Calculated properties

| crystal | case | theory | remark | mean ICOHP of the intact back bonds to Mo before the modification (surface Mo bonded to 1 S of the added atoms) [eV] | mean ICOHP of the intact back bonds to Mo after the modification (surface Mo bonded to 1 S of the added atoms) [eV] |
|---|---|---|---|---|---|
| S-adsorbed Mo(100) (θ = 7.6 S/nm², initially adsorbate-free surface) | A = 0.79 nm² per surface cell | r2SCAN+rVV10 | from a provisional projection; r2SCAN+rVV10's magnetism here may be an artefact | -2.10 | -1.94 |